Simulation summary

Within PBE, γ-potassium nitrate (under uniaxial strain of +1% in the [11̄00] direction) is found to have an energy relative to the unstrained cell of 0.056 meV/atom and a uniaxial stress, positive in tension of 0.248 GPa. ordered Ba₀.₅Sr₀.₅Zr₀.₅Ti₀.₅O₃ (Pmm2) (under uniaxial strain of -2.4% in the [001] direction) was studied in PET-OMAD-S+D3(BJ) (machine-learned potential), where its energy relative to the unstrained cell equals 5.845 meV/atom and its uniaxial stress, positive in tension equals -6.230 GPa. Within PBEsol, GeSi₂O₆ (C222) (ε_biax = +3.6% in the (100) plane) is found to have an energy relative to the unstrained cell of 19.73 meV/atom and a mean in-plane stress, positive in tension of 6.011 GPa. Within PBEsol, ordered Cd₀.₅Zn₀.₅O (P3m1) (ε_biax = -0.5% in the (0001) plane) is found to have an energy relative to the unstrained cell of 0.366 meV/atom and a mean in-plane stress, positive in tension of -0.708 GPa. ordered Ba₀.₅Sr₀.₅TiO₃ (I4mm) (under uniaxial strain of +4.5% in the [100] direction) was studied in PET-OMAD-S (machine-learned potential), where its energy relative to the unstrained cell equals 19.11 meV/atom and its uniaxial stress, positive in tension equals 11.07 GPa. InAlN2 (P3m1) (+1.5% uniaxial strain along [0001], other dimensions held) was studied in PBEsol, where its energy relative to the unstrained cell equals 2.859 meV/atom and its uniaxial stress, positive in tension equals 4.901 GPa. Sr7CaTi8O24 (Pm-3m) (-1% biaxial strain in the (111) plane) was studied in PET-OMat-S (machine-learned potential), where its energy relative to the unstrained cell equals 2.654 meV/atom and its mean in-plane stress, positive in tension equals -3.541 GPa. FeCdOS (R3m) (under uniaxial strain of -1.5% in the [0001] direction) was studied in PET-OMat-S (machine-learned potential) (remark: doubtful: it relaxed to a cell whose proportions differ from the given one's by over 8%), where its energy relative to the unstrained cell equals 1.337 meV/atom and its uniaxial stress, positive in tension equals -1.773 GPa. Within CHGNet 0.3.0 (machine-learned potential), Ge5SiN8 (Pm) (+2.4% shear strain between [010] and [001]) is found to have an energy relative to the unstrained cell of 0.644 meV/atom and a shear stress of 0.704 GPa. Within PET-OMat-S (machine-learned potential), NiPtMnFe₃ (P4mm) ((001) in-plane biaxial strain of -2.25%, no out-of-plane cell relaxation) is found to have an energy relative to the unstrained cell of 14.85 meV/atom and a mean in-plane stress, positive in tension of -10.60 GPa. Li4NCl (R-3m) (-1% biaxial strain in the (0001) plane) was studied in PET-OMAD-S (machine-learned potential), where its energy relative to the unstrained cell equals 0.875 meV/atom and its mean in-plane stress, positive in tension equals -1.157 GPa. Within MACE-MPA-0 (machine-learned potential), VTi₃O₈ (C2/m) (ε_biax = -0.75% in the (100) plane) is found to have an energy relative to the unstrained cell of 1.078 meV/atom and a mean in-plane stress, positive in tension of -2.169 GPa. ordered Sn₀.₄Ge₀.₆Se₀.₆Te₀.₄ (R3m) (ε = +2.4% along [010], all other strain components zero) was studied in PET-OMAD-S (machine-learned potential), where its energy relative to the unstrained cell equals 3.465 meV/atom and its uniaxial stress, positive in tension equals 1.825 GPa. Within MACE-MPA-0 (machine-learned potential), Ni₂CoFe (Pmm2) (under uniaxial strain of +1% in the [001] direction) is found to have an energy relative to the unstrained cell of 0.736 meV/atom and a uniaxial stress, positive in tension of 2.078 GPa. Within LDA, Ni3GeSi2 (Pm) (+1% uniaxial strain along [001]) (remark: doubtful: the k-mesh, or the interpolation on it, may be too coarse) is found to have an energy relative to the unstrained cell of 0.424 meV/atom and a uniaxial stress, positive in tension of 0.795 GPa. Within PET-OMAD-S (machine-learned potential), ordered Cd₀.₂₅Zn₀.₇₅S₀.₇₅Te₀.₁₂₅Se₀.₁₂₅ (Pm) (ε_biax = +1% in the (100) plane) is found to have an energy relative to the unstrained cell of 1.628 meV/atom and a mean in-plane stress, positive in tension of 1.166 GPa. lanthanum aluminum germanide (I4₁md) (under uniaxial strain of +0.75% in the [110] direction) was studied in PET-OMat-S (machine-learned potential), where its energy relative to the unstrained cell equals 0.523 meV/atom and its uniaxial stress, positive in tension equals 0.915 GPa. ordered Al₀.₅Ga₀.₅N (P4/mmm) (ε = +1% along [110], all other strain components zero) was studied in PBE+D3, where its energy relative to the unstrained cell equals 1.039 meV/atom and its uniaxial stress, positive in tension equals 3.615 GPa. ordered Ge₀.₅Si₀.₅C (P6̄m2) (ε_biax = +1.5% in the (0001) plane) was studied in PBE+D3(BJ), where its energy relative to the unstrained cell equals 12.05 meV/atom and its mean in-plane stress, positive in tension equals 8.598 GPa. KIn2CP (P4mm) (-2.25% biaxial strain in the (110) plane) was studied in PBE, where its energy relative to the unstrained cell equals 6.820 meV/atom and its mean in-plane stress, positive in tension equals -1.869 GPa. WMoO6 (Imma) (+3.6% uniaxial strain along [001], other dimensions held) was studied in PET-OMAD-S (machine-learned potential), where its energy relative to the unstrained cell equals 5.837 meV/atom and its uniaxial stress, positive in tension equals 3.116 GPa. Within PET-OMat-S (machine-learned potential), CrNb₃Ti₂N₆ (P3m1) (ε = +2% along [112̄0], all other strain components zero) is found to have an energy relative to the unstrained cell of 5.164 meV/atom and a uniaxial stress, positive in tension of 7.929 GPa. fluorite-type CuAl₂ (ε_biax = +0.5% in the (111) plane) was studied in PET-MAD-S 1.6 (machine-learned potential), where its energy relative to the unstrained cell equals 0.547 meV/atom and its mean in-plane stress, positive in tension equals 1.109 GPa. thallium indium disulfide-II (R3̄m) (shear strain of +6.75% between the [0001] and [112̄0] directions) was studied in MACE-MPA-0 (machine-learned potential), where its energy relative to the unstrained cell equals 6.759 meV/atom and its shear stress equals 1.317 GPa.